DFT results

diamond cubic Si (Fd-3m, no. 227), (Cr_i–Ga_Si) defect complex, charge 0, spin 5/2, about C3v symmetry, nucleus: Si with 4 Si at 2.35 to 2.36 Å, 4.55 Å from the atom with the most spin, mean of 3 alike
functional: DD-PBE0 on HSE06 geometries
atomic spin population (Voronoi partitioning): 0.010 electrons

amorphous 5:1:3 indium-gallium-zinc oxide, In atom (bonded to 5 O; to 6 O without the defect; 3.15 Å from the defect) at interstitial H (charge +1; as a hydroxyl; nearest metals In at 2.5 Å, In at 2.6 Å, Zn at 2.6 Å, In at 2.7 Å and Zn at 2.7 Å)
functional: r2SCAN
remark: not checked against measurements; a learned potential made the glass; without the cell's charged background, about 0.2 eV higher per unit of positive charge; with the core hole its sign may differ
initial-state indium 1s core-electron binding energy minus its mean value in the film without defects: 0.03 eV
change in the atom's initial-state In 1s binding energy on introducing the defect: 0.06 eV

oxidative attack of H2O2 on the Ga–P bond of the Ga(OH)2(H2O)–PH2 cluster model of GaP in water, explicit solvation by 4 extra waters, 1 molar etchant, oxidation in more than one elementary step
functional: ωB97M-V/SMD//B3LYP-D4
remark: this method missed its lab check; includes the metal's uptake of water; the metal may hold too few waters
electronic complexation energy (reactant complex minus separated reactants): -74.6 kJ mol⁻¹
ΔE_elec of TS1 (Ga–O formation, 2 H transfers) vs. separated reactants: -11.1 kJ mol⁻¹
electronic energy of the first intermediate (bond intact, new non-water ligand on the metal) relative to the separated reactants: -61.3 kJ mol⁻¹
Eel(TS2, 2 H transfers) − Eel(separated reactants): 13.6 kJ mol⁻¹
electronic energy of the second intermediate (bond intact, new non-water ligand on the metal) relative to separated reactants: -45.6 kJ mol⁻¹
E_elec(PC) rel. to isolated reactants: -413.0 kJ mol⁻¹

rutile TiO2, Rh_Ti defect, charge +1, spin 1, about Cs symmetry, nucleus: Ti with 6 O at 1.92 to 2.04 Å, 2.99 Å from the atom with the most spin, mean of 2 alike
functional: r2SCAN on HSE06 geometries
remark: not checked against measurements
⁴⁷Ti quadrupolar coupling constant: -21.1 MHz

acetylacetone (enol) adsorbed on Pt(111), with a quarter layer of O in fcc hollows (2×2), coverage 0.94 per nm², intact
functional: rev-vdW-DF2
remark: not checked against measurements; a bond of the surface opens
adsorbate binding energy Eb (more negative = stronger binding): -1.22 eV

HfO2 (Pca2_1, no. 29), (Zr_Hf–C_O) defect complex, charge +1, spin 1/2, on the O site with 4 Hf at a mean 2.18 Å, about C1 symmetry, nucleus: O with 3 Hf at 2.04 to 2.15 Å, 2.72 Å from the atom with the most spin
functional: r2SCAN on HSE06 geometries
remark: the electron may be partly the host's own
oxygen-17 quadrupole coupling constant (QCC): 1.50 MHz
atomic spin population (Voronoi partitioning): 0.037 electrons

the reaction Ni(CH3C(CH2)CH3)Cl* → NiCl* + CH3C(CH2)CH3* on Al-terminated NiAl(100)
functional: r2SCAN+rVV10//rev-vdW-DF2
remark: the same calculation in rev-vdW-DF2 missed its lab check; a bond is so stretched that an adsorbate may be little more than its pieces; the barrier may be too low, as DFT didn't follow the whole path
Ea from the adsorbed reactant: 0.64 eV

reaction RhCl(CO)2* → Rh(CO)2* + Cl* on Si-terminated MnP-type RhSi(011) (axes b < a < c) precovered with 12.6 Si per nm², 1.58 nm² surface supercell
functional: rev-vdW-DF2
remark: this method missed its lab check on clean surfaces' barriers; the surface itself rearranges; an adsorbed state may be short-lived; it may split as it lands; the saddle has no imaginary mode on a rigid slab; the search may have missed a lower arrangement of the layer; the saddle is mainly another motion than the bond's breaking
Ea from the adsorbed reactant: 0.17 eV

the reaction SiH2I2* → SiH2I* + I* on Si-terminated NiSi2(111) precovered with 5.2 CH2CHCH2 per nm², 1.15 nm² cell
functional: harmonic transition-state theory on rev-vdW-DF2
remark: this method missed its lab check on clean surfaces' barriers; the layer has a lower arrangement that the search missed; the barrier may be too high, as the path starts above the reactants' lowest state; the surface itself rearranges; the layer rearranges into a higher form than its reference, and a lower one may exist; the search may have missed a lower arrangement of the layer; only an estimate, as no saddle converged
log₁₀ of the reaction probability per gas-surface collision at 300 °C, without blocking by the layer: -15.4

Ga vacancy near the interface of a SiO2 layer on a GaN(1-100) substrate, 3.4 Å into the GaN from interface 2, at a site bonded to 4 N, Fermi level at the VBM of GaN, against α-Ga
functional: r2SCAN
remark: one site in one model; not checked against measurements
defect formation energy in charge state 0: 7.45 eV
defect formation energy in charge state -1: 8.51 eV
defect formation energy in charge state -2: 9.98 eV
defect formation energy in charge state -3: 12.01 eV

polar Pca2₁ phase of ZrO2 with 12.5 cat.% Sc and compensating vacancies on 3.12% of O sites, (111) film, 0% biaxial strain, Zr28Sc4O62 SQS cell, single domain, axis 1 = long axis, axis 3 ∥ P (fluorite reference)
functional: r2SCAN+rVV10
remark: not checked against measurements; the polar phase is strongly distorted; functionals disagree widely
clamped-film piezoelectric coefficient d33,f along the film normal: 2.07 pm/V

parallel-plate capacitor of wurtzite-type Al0.67Sc0.33N(0001) with both Pt(111) plates grounded, 8 cation planes thick, ordered alloy with zigzag chains of the rarer cation, fcc Pt strained to fit the film, abrupt single-domain model, with Ga in place of all the outermost cations at its top interface, polarized toward the top interface
functional: PBEsol on r2SCAN+rVV10 geometries
remark: the same calculation in HSE06 missed its lab check
n-type SBH (polarization away from the interface): 1.47 eV
electron barrier height for polarization directed toward the interface: 1.92 eV
hole injection barrier at the electrode from which the polarization points away: 1.33 eV
p-type Schottky barrier with polarisation pointing towards the interface: 0.88 eV